Calculated properties

With r²SCAN on HSE06 geometries, we obtain for a rhenium substitutional in carbon (space group Fd-3m, cubic) (charge 0, spin 1/2, about D2d symmetry, nucleus: C with 4 C at 1.52 to 1.55 Å, 3.93 Å from the atom with the most spin, mean of 4 alike) (remark: in a test radical the isotropic part was over 25% off the all-electron value) an isotropic ¹³C hyperfine coupling a of 4.77 MHz and an axial ¹³C hyperfine coupling b (A∥ = a + 2b) of 0.86 MHz.
With r²SCAN on HSE06 geometries, we obtain for an interstitial iridium atom in 4H-silicon carbide (4H polytype, charge 0, spin 1/2, about C1 symmetry, nucleus: C with 4 Si at 1.82 to 1.90 Å, 2.84 Å from the atom with the most spin) (remark: in a test radical the isotropic part was over 25% off the all-electron value) an isotropic ¹³C hyperfine coupling a of 20.4 MHz and an axial ¹³C hyperfine coupling b (A∥ = a + 2b) of 3.24 MHz.